First-principles data

[r2SCAN+rVV10] Si(100)-(2×1) surface made up of H–Si–Si–OH dimers with all OH groups on one side of the row, band of the C-C stretch of CH3 bonded to C (mixed with the rock of CH3 bonded to C; the higher in wavenumber of 2 such; 2 modes per cell) at the reacting site after the step O-H* + Hf(NEtMe)4 → O-Hf(NEtMe)3* + HNEtMe, 1.2 nm² surface cell (remark: the product may have lower forms): intensity-weighted centroid of the harmonic frequencies = 1075 cm^-1
[rev-vdW-DF2] OH-terminated α-cristobalite SiO2(101) with 4.9 single Si-OH groups per nm², band of the bend of CH bonded to two C and Hf (mixed with the C-C stretch of CH bonded to two C and Hf; the 3rd highest in wavenumber of 6 such; 2 modes per cell) at the reacting site before the step O-Hf(C5H5)(NMe2)(OH)* + H2O → O-Hf(C5H5)(OH)2* + HNMe2 (earlier: HfCp(NMe2)3 binds at O-H and loses NMe2 as HNMe2, then H2O replaces the grafted group's NMe2 with OH, releasing HNMe2), 1.6 nm² surface cell (remark: such values missed their lab check in r2SCAN+rVV10): intensity-weighted centroid of the harmonic frequencies = 1052 cm^-1
[PBEsol] a-InGaZnO4 surface at a coverage of 6.9 OH/nm², band of the bend of OH bonded to Ga and Si (the lower in wavenumber of 2 such; one mode per cell) at the reacting site after the step O-SiH2(NHtBu)* + H2O → O-SiH2(OH)* + tBuNH2 (earlier: SiH2(NHtBu)2 binds at O-H and loses NHtBu as tBuNH2), 1.2 nm² surface cell (remark: such values missed their lab check in r2SCAN+rVV10; one small patch, and a learned potential made the glass; the product may have lower forms; less sure, as it couples to atoms that were held): ω_harm = 429 cm^-1
[PBEsol] β-Si3N4(0001) surface terminated with 6.0 NH2 and 6.0 NH per nm², band of the C-O stretch of CO bonded to Ru (the higher in wavenumber of 2 such; one mode per cell) at the reacting site after the step Ru(chd)(CO)3 → Ru(chd)(CO)2* + CO (chd = 1,3-cyclohexadiene), 1.5 nm² surface cell (remark: such values missed their lab check in r2SCAN+rVV10; the product may have lower forms): ω_harm = 1977 cm^-1
[rev-vdW-DF2] hydroxylated alpha-Al2O3 (0001) carrying 15.3 × 10¹⁴ bridging OH/cm², band of the bend of OH bonded to two Al (mixed with the symmetric N-C stretch of CH3 bonded to N; rock of CH3 bonded to N; the higher in wavenumber of 2 such; one mode per cell) at the reacting site after the step O-H* + SiMe2(NMe2)2 → O-SiMe2(NMe2)* + HNMe2, 1.4 nm² surface cell (remark: such values missed their lab check in r2SCAN+rVV10; the product may have lower forms): ω_harm = 1001 cm^-1
[r2SCAN+rVV10] bare Al(111), band of the antisymmetric deformation of CH3 bonded to Si (mixed with the umbrella of CH3 bonded to N; 7 modes per cell) at the reacting site before the step SiMe3* → SiMe2* + Me* (earlier: SiMe3(NMe2) dissociates at its bond to NMe2), 1.1 nm² cell (remark: such values missed their lab check in r2SCAN+rVV10): intensity-weighted centroid of the harmonic frequencies = 1441 cm^-1, harmonic frequency of the deuterated isotopologue (D replacing H) = 1053 cm^-1
[PBEsol] Ru(0001) with no preadsorbed species, band of the antisymmetric deformation of CH3 bonded to C (8 modes per cell) at the reacting site after the step SiH3(NiPr2) → SiH3* + NiPr2*, 1.0 nm² surface cell (remark: such values missed their lab check in r2SCAN+rVV10; the product may have lower forms): intensity-weighted centroid of the harmonic frequencies = 1390 cm^-1
[rev-vdW-DF2] hydroxylated m-HfO2(-111) (2.3 terminal OH and 2.3 μ-OH per nm²), band of the Si-C stretch of CH2 bonded to C and Si (one mode per cell) at the reacting site after the step O-H* + Si(nPr)Cl3 → O-Si(nPr)Cl2* + HCl, 1.3 nm² surface cell (remark: such values missed their lab check in r2SCAN+rVV10; the product may have lower forms): ω_harm = 708 cm^-1
[r2SCAN+rVV10] Ir(111) with no preadsorbed species, band of the scissor of CH2 bonded to C and Zn (one mode per cell) at the reacting site before the step ZnEt* → Zn* + Et* (earlier: ZnEt2 dissociates at its bond to Et), 1.0 nm² surface cell (remark: such values missed their lab check in r2SCAN+rVV10; noisy force constants): ω_harm = 1435 cm^-1